Compound, Space group, Functional, Result
NaTl2MoCl6, "R-3m, No. 166", r²SCAN+U+rVV10, Curie Weiss temperature -15 K
Ca2Pt3GeSi4, "P-4m2, No. 115", r²SCAN, reflectance (450 nm) 47 %; reflectance (550 nm) 55 %; reflectance (633 nm) 57 %; reflectance (650 nm) 58 %
BeCl2·4H2O, "P21/c, No. 14", r²SCAN + spin-orbit coupling, valence spin splitting 0.00 meV; valence spin splitting coefficient α 0.00 eV Å; conduction spin splitting 0.00 meV; conduction spin splitting coefficient α 0.00 eV Å
Sc5Pd4In, "P4/mmm, No. 123", r²SCAN, wavelength (dip in reflectance) 440 nm; reflectance (dip in reflectance) 27 %
Ag3F4, "I-42d, No. 122", r²SCAN, mean Bader basin volume (Ag) 16.0 Å³; mean Bader basin volume (F) 11.6 Å³
Y3Mg2Sb3O14, R-3m, HSE06, calculated least direct gap 4.89 eV; calculated band gap with spin-orbit coupling 4.88 eV; calculated least direct gap with spin-orbit coupling 4.88 eV
La2Rh4Sn3Sb, P-4m2, r²SCAN, nearest neighbours (Rh–Sn) 2.61 Å; nearest neighbours (Rh–Sb) 2.63 Å; nearest neighbours (La–Sn) 3.47 Å
LaSc3Ag4, "P4/mmm, No. 123", r²SCAN, volume 21.9 Å³/atom